DFT results

HSE06 predicts that ZrHf3O2S2 (space group P3m1, No. 156) has a density of states within about 0.2 eV of the Fermi level of 0.254 states/eV per atom. r2SCAN predicts that Rh3Ag2Sb (space group P-3m1) (+2.4% biaxial strain in the (0001) plane) has a density of states within about 0.2 eV of the Fermi level of 0.881 states/eV per atom, an energy relative to the unstrained cell of 17.67 meV/atom and a mean in-plane stress, positive in tension of 7.155 GPa.